Computed values

[r²SCAN] Sr3Mg7Ga4 (Immm): net moment = 0.00 μB per atom
[a model fitted to full electron-phonon transport (PBEsol, on bands fitted to HSE06's, with spin-orbit coupling)] MgBeSn2P4 (I-4): best power factor with holes, as a mean over directions, by a model fitted to full matrix elements = 20 μW/(cm K²)
[phonons alone in r²SCAN, at 300 K] CaIn2 (P63/mmc): mean free path of electrons at 300 K in r2SCAN, with any correction for spin-orbit coupling = 29.5 nm, phonon-limited resistivity at 300 K in r2SCAN, with any correction for spin-orbit coupling = 30.65 μΩ cm
[revTPSS] TcIr4 (I4/m): energy of formation = -0.11 eV per atom
[r²SCAN] Y3Zr2Sb3 (P63/mcm): net moment = 0.00 μB per atom
[Boltzmann equation in the hybrid HSE06] NaCrF4 (P21/c): share of the lattice thermal conductivity that is tunnelling between modes at 300 K by the Boltzmann equation in HSE06 = 32.38 %, mean width of the phonons, as a share of their frequency, at 300 K by the Boltzmann equation in HSE06 = 5.03 %
[r²SCAN] ThRhSi3 (I4mm), (110) surface plane: surface energy = 1.44 J/m²
[r²SCAN+rVV10] Cd3BeTe4 (P-43m): density = 5.69 g/cm³, energy above competing phases = 29 meV/atom, cohesive energy = 2.69 eV/atom
[r²SCANh] BaW3O10 (P21/c): calculated least direct gap = 4.12 eV, calculated band gap with spin-orbit coupling = 4.07 eV, density = 7.20 g/cm³, energy above competing phases = 14 meV/atom
[r²SCAN+D4] GeSb4Se4 (P-3m1) (remark: only rough, in a semimetal): ratio of the second-greatest to the greatest of the three principal plasma energies = 1
[r²SCAN] Mn3Co3Ga2 (R3m), (01-15) surface plane: surface energy = 2.26 J/m²
[DD-r²SCANH with spin-orbit coupling] Zn5Te4Se (P3m1): calculated band gap = 1.45 eV
[r²SCAN with the gap of HSE06, with independent particles] cristobalite-like GeSe2 (I-42d): highest principal refractive index at 1310 nm = 2.79
[Meep, on r²SCAN with the gap of HSE06] Ba2SrTeO6 (R-3): wire grid's extinction ratio at 193 nm = 5.1 dB, wire grid's transmittance at 193 nm = 70 %
[HSE06] wurtzite MgSe (P63mc): volume = 26.4 Å³ per atom
[r²SCAN] Sc2GeTe4 (R-3m): electrons' distance to the next band at their edge = 0.05 eV, holes' least distance to the next band, among the states near their edge = 0.48 eV, hole mass in the lightest direction = 0.41 mₑ, hole mass in the heaviest direction = 0.57 mₑ, distance from the holes' edge to the other spin's = 0.00 eV, holes' distance to the next band at their edge = 0.65 eV